{"formula": "2H-cesium nickel trifluoride", "experiment": "CsNiF3 (phase not stated): saturation moment per atom = 0.12 μB (4.2 K, not the form ordering near 2.7 K)", "xc": "r²SCAN", "remark": "the magnetic order is undecided", "magnetic moment [μB/atom]": 0.40}
{"formula": "Bi2AlO5", "sg": "P1", "xc": "r²SCAN+rVV10", "density [g/cm³]": 8.46, "energy above competing phases [meV/atom]": 53, "cohesive energy [eV/atom]": 4.76}
{"formula": "MoLa2CaO6", "sg": "P2_1/c", "xc": "r²SCAN", "largest atomic moment [μB]": 1.02, "magnetisation [T]": 0.00, "lead of parallel spins over the best other order [meV per magnetic atom]": -2}
{"formula": "Nb4BaK3O12", "sg": "Im-3m", "case": "bands: r2scan, kelvin: 600", "xc": "r²SCAN+DMFT on the frontier bands at 600 K", "instantaneous local moment along one axis by DMFT on the frontier bands [μB]": 0.50}